| crystal | space group | system | functional | remark | quadrupole coupling eQVzz/h of ⁹¹Zr [MHz] |
|---|---|---|---|---|---|
| monoclinic ZrO2 | P21/c | N on O's site next to Ta on Zr's site, charge -1, spin 1/2, on the O site with 4 Zr at a mean 2.21 Å, about C1 symmetry, nucleus: Zr with 6 O at 2.08 to 2.29 Å and 1 N at 2.12 Å, 3.93 Å from the atom with the most spin | DD-PBE0 on HSE06 geometries | not checked against measurements; the sign means little, as η is near 1 | 30.3 |